First-principles data

S2Se2TaW in P-6m2, neutral missing Se atom, 24-site supercell, all Δμ = 0 relative to the elemental phases; r2SCAN+D3(BJ); E_form: 3.4 eV
AuIn4 in Ccce; PBE+D3(BJ); DOS within ~0.2 eV of EF: 0.377 states/eV per atom
rock-salt HfN in Fm-3m, (001) surface, 13.5 Å film; PBEsol; electron work function: 2.3 eV [measured: HfN (Fm-3m): work function 3.7 eV]
AlCuO6Ti2 in R3, neutral missing Al atom, supercell of 40 atoms; r²SCAN; calculated largest energy gap near the Fermi level: 1.438 eV; calculated HOMO-LUMO energy gap ΔEHL: 0.027 eV
SeTeW in R3m; r2SCAN+D3(BJ); average volume per atom: 23 Å3/atom
AlB2Re2 in Cmmm, (110) surface, 5.8 Å thick film; PBE; electron work function: 4.8 eV
wurtzite BP, (10-10) surface, 11.0 Å thick film; PBE+D3(BJ); electron affinity: 4.5 eV
NbS8Sn2W in Cm, two-dimensional crystal, 1-layer-thick film; LDA; electron work function: 6.2 eV
LiPd2Sb in Fm-3m, neutral Li-on-Pd antisite defect, supercell of 32 atoms; PBEsol; DOS within ~0.4 eV of EF: 0.428 states/eV per atom
MgCuAl2 in Cmcm, (001) surface, 7.0 Å film; PBEsol; mean NN distance: 2.483 Å; z_max − z_min of the slab's atomic positions: 6.053 Å; shortest interatomic distance: 2.416 Å
BrFNa2 in P4/mmm, (110) surface, 14.0 Å thick film; PBE; surface energy σ: -0.1 J/m^2
AlCrMnSb in P2_1, (001) surface, 5.0 Å thick film; r2SCAN+rVV10; electron work function: 4.3 eV
C7Si in P-43m; PBE; a-axis length: 3.810 Å
CdHgAsI in R3m, (11-20) surface, 6.7 Å film; vdW-DF-cx; IP: 5.1 eV
PdPb2 in I4/mcm, (101) surface, 11.3 Å film; r²SCAN (remark: doubtful: it includes the strain energy of another functional's geometry); surface energy σ: 0.6 J/m^2
Fe2InSb in P21, (100) surface, 5.0 Å film; PET-OMat-S (machine-learned potential); surface energy σ: 0.5 J/m^2
Ag2BaS4Sn in I222, (001) surface, 8.3 Å thick film; HSE06@PBE; calculated energy gap: 2.3 eV [measured: bulk Ag2BaS4Sn (orthorhombic, I222): band gap 1.88 eV (single crystal)]
Pb2Se3Sn in P-3m1, (11-20) surface, 6.4 Å thick film; LDA (remark: doubtful: it includes the strain energy of another functional's geometry); surface energy σ: 0.7 J/m^2
monoclinic O2Zr in P2_1/c, (010) surface, 7.8 Å thick film; LDA (remark: doubtful: it includes the strain energy of another functional's geometry); surface energy σ: 2.7 J/m^2 [measured: O2Zr (monoclinic, P21/c): mean surface energy 3.4 J/m² (surface enthalpy, anhydrous surface, averaged over facets, calorimetry on nanoparticles)]
LaNbO8Si2 in I-4m2, (100) surface, 3.5 Å thick film; PBE; surface energy σ: 0.7 J/m^2
Pd2SiGe in Pmc21; MACE-MPA-0 (machine-learned potential); bulk elastic modulus: 123 GPa
1T-CCl2Sc2, two-dimensional crystal, 3-layer-thick film; r2SCAN+rVV10; electron affinity: 5.0 eV
O2Ti(B) in C2/m, (100) surface, 17.6 Å thick film; HSE06; calculated energy gap: 4.3 eV [measured: TiO2 (TiO2 (B), C2/m): band gap 3.0 eV (n-type)]
MgAl2 in Fd-3m, neutral Mg vacancy, 48-atom cell, Mg-rich; SCAN (remark: doubtful: it includes the strain energy of another functional's geometry); E_form: 1.4 eV
RhGe, (100) film, about 9 Å thick, with Sb for the outermost Ge; PBE; mean NN distance: 2.519 Å; height difference Δz between the highest and lowest atoms: 8.383 Å; distance from a substituent to the closest unsubstituted atom of the slab: 2.650 Å
CoCu in P-6m2, (11-20) surface, 4.9 Å thick film; PBEsol; electron work function: 4.5 eV
Ti3Ta5C4 in P3m1, Zr substituting for Ti (site 3 of 3), 11.1% Zr; LDA; DOS within ~0.4 eV of EF: 0.627 states/eV per atom
Sc2SeTe2 in R3m, two-dimensional crystal, 3-layer-thick film; LDA; calculated lowest direct bandgap: 0.772 eV
wurtzite CdO, (11-20) surface, 5.5 Å thick film; HSE03; IP: 6.5 eV
RuNiSi2, (110) film, about 8 Å thick, with Ir for the outermost Ru; PBE; electron work function: 4.9 eV
ordered Mg0.8Zn0.1Cd0.1O in P2/m; PBE; E_f: -2.4 eV per atom
F4FeNi in Cmmm, neutral missing F atom (next to 1 Fe and 2 Ni), supercell of 24 atoms; AM05 (remark: doubtful: the moment doesn't fit the electron count, so bands are partly filled on this k-mesh); total magnetization of the cell: 10.15 Bohr magnetons; largest atomic spin magnetic moment: 3.689 Bohr magnetons